Calculations on the (10-10) surface of In2S [P31m] (22.8 Å film) with BEEF-vdW yield an electron affinity (EA) of 3.7 eV. Calculations on SrScSn(100) surface [No. 129] (slab thickness = 9.5 Å) with r²SCAN+SOC yield an electron affinity (EA) of 2.9 eV. Calculations on a neutral Se-on-Te antisite (site 1 of 4) in Hf3Zr2Se6Te4 [P3m1] (45-atom cell, from the pure elements) with HSE06+D3(BJ) (remark: doubtful: it includes the strain energy of another functional's geometry) yield an E_form of -0.7 eV. With r²SCAN+D3(BJ), we obtain for a freestanding sheet of TiMo4S8Se2 [No. 8] (1L nanosheet) (remark: doubtful) an electron affinity (EA) of 5.8 eV. With SOGGA, we obtain for Mo substituting for Ti (Mo_Ti) (next to 12 Nb and 2 Ti) in Ti3Nb13 [No. 38] (1 out of 6) a N(E) within ~0.4 eV of E_F of 1.454 states/eV per atom. With DFT-PBEsol, we obtain for La substituting for Ba (La_Ba) in Ba2CuGa3Ge4 [No. 115] (La doping level: 10%) an a of 4.602 Å, a cell length c of 10.01 Å, a ⟨d⟩ from the doped site to its 18 NNs of 3.447 Å and a volumetric strain based on volume per atom of -0.671 %. With DFT-PBEsol, we obtain for a neutral Pd-on-Sr antisite (Pd_Sr) in BaSrMgPd [No. 160] (simulation box of 28 atoms) a N(E) within ~0.4 eV of E_F of 0.700 states/eV per atom. With SevenNet-l3i5 (machine-learned potential), we obtain for VNbCSn [P-6m2] a formation energy of -0.4 eV atom⁻¹. Calculations on Mn substituting for In (Mn_In) in wolframite-type InVO4 [No. 13] (1 out of 4) with r²SCAN+rVV10 yield a substitution energy E_sub of -0.1 eV. With PBEsol+D3(BJ), we obtain for a freestanding sheet of In3Ga3SeTe5 [No. 8] (1L nanosheet) (remark: doubtful) an electron affinity (EA) of 3.8 eV. Calculations on Cu5Zn6(001) surface [No. 71] (slab thickness = 11.3 Å) with PET-OMAD-S (machine-learned potential) yield a specific surface energy of 1.4 J/m2. Calculations on a neutral Cd-on-Hg antisite (Cd_Hg) (next to 3 S and 1 Te) in Cd2Hg2S3Te [No. 6] (32-atom supercell, elemental reference states) with DFT (LDA) yield an E_form of -0.7 eV.